First-principles data

| Compound | Space group | Functional | Remark | Result | experiment |
|---|---|---|---|---|---|
| MgAl | Pmmm | DFT (PBEsol) | - | phonon-limited basal-plane resistivity at 300 K 4.220 uOhm cm; ρ_c (phonon-limited, 300 K) 4.824 uOhm cm; electron-phonon mass enhancement parameter λ 0.405; mean free path of electrons at 300 K 16.97 nm | MgAl (phase not stated): resistivity 38 μΩ cm |
| HfCuNiAl | P6_3mc | MACE-MPA-0 (machine-learned potential) | without LO-TO splitting | maximum zone-center phonon frequency (no LO-TO splitting) 322 cm^-1 | - |